First-principles data

band alignment (HSE06, as a correction to r²SCAN) run on BaZn₂Si₂O₇(110) surface (space group Cmcm, No. 63) (remark: about 1.3 eV more on a face of like energy) finished: E_CBM − E_CBM(InP) at the HSE06 level = 1.54 eV
r2SCAN run on YWN2 (space group P-1), (010) surface finished: workfunction = 3.32 eV